(010) ordered Mg0.8Cd0.2O surface in Immm, no. 71, 8.8 Å slab by PBE+D3 => E_vac − E_CBM 2.69 eV
(11-20) GaAlNP surface in P3m1, no. 156, 8.9 Å slab by DFT-LDA => E_vac − E_CBM 4.87 eV
SnSSe in P6_3mc, no. 186, 2D sheet, 1L nanosheet by HSE06@PBE (remark: doubtful) => E_vac − E_CBM 5.17 eV
(11-20) ordered GaP0.5Sb0.5 surface in P3m1, no. 156, 8.1 Å slab by GGA-PBEsol => E_vac − E_CBM 3.95 eV
M-YTaO4 in C2/c, (010) surface, 16.6 Å film by GGA-PBE => E_vac − E_CBM 3.49 eV
ordered InSe0.5S0.5 in R3m, no. 160, 2D sheet, 1L nanosheet by DFT-LDA (remark: doubtful) => E_vac − E_CBM 4.77 eV
(11-20) ordered Cd0.5Zn0.5Se0.5Te0.5 surface in R3m, no. 160, 4.4 Å slab by PBE+D3 => E_vac − E_CBM 3.31 eV
Al2O3, (100)-oriented film, with a thickness of about 12 Å by HSE06@PBE => E_vac − E_CBM 2.24 eV
Sb2Te2Se, 2D sheet by HSE06@PBE (remark: doubtful) => E_vac − E_CBM 4.04 eV
(010) monoclinic Bi2O3 surface, 8.1 Å slab by PBE+D4 => E_vac − E_CBM 2.62 eV
W4S3O5, neutral O vacancy defect (Vac_O) (site 4 of 4) in a sheet, cell size N_atoms = 36 by DFT-LDA (remark: doubtful) => E_vac − E_CBM 4.54 eV
ZnCd2Se2Te in P3m1, (11-20) surface, 8.8 Å film by r²SCAN => E_vac − E_CBM 3.98 eV
(10-10) wurtzite InSb surface in P6_3mc, no. 186, 8.0 Å slab by GGA-PBE => E_vac − E_CBM 3.67 eV; vs observed: InSb (phase not stated): electron affinity = 4.59 eV (77 K)
ordered Sn0.5Ge0.5S in P2_1/m, no. 11, 2D sheet, 2L by HSE06@PBE => E_vac − E_CBM 3.71 eV
NaLiS2 in C2/m, (010) surface, 9.2 Å film by DFT-LDA => E_vac − E_CBM 3.69 eV
ordered WS1.5Se0.5, neutral Se-on-S antisite (Se_S) (site 3 of 3) in a sheet, cell size N_atoms = 36 by revPBE (remark: doubtful) => E_vac − E_CBM 3.27 eV
LiAlO2 in P41212, (001) surface, 11.0 Å film by HSE => E_vac − E_CBM 2.01 eV
(100) ZrSiO4 surface in I-4m2, no. 119, 3.7 Å slab by GGA-PBE => E_vac − E_CBM 3.53 eV
ZrPtS2Se2 in Pm, no. 6, 2D sheet, 2L by r²SCAN (remark: doubtful) => E_vac − E_CBM 4.80 eV
(110) TiCoBi surface in F-43m, no. 216, 10.5 Å slab by LAK => E_vac − E_CBM 3.87 eV
(11-20) CuPt-ordered Ga0.5Al0.5As surface, 8.1 Å slab by HSE => E_vac − E_CBM 3.82 eV
(11-20) CuPt-ordered In0.5Al0.5P surface, 8.1 Å slab by WC => E_vac − E_CBM 4.25 eV
GeBi2Te4 in R3m, no. 160, 2D sheet, 1L nanosheet by HSE (remark: doubtful) => E_vac − E_CBM 4.28 eV
galena (PbS) in Fm-3m, (001) surface, 12.0 Å film by r²SCAN => E_vac − E_CBM 2.87 eV; vs observed: PbS (Fm-3m): electron affinity = 4.6 eV (300 K)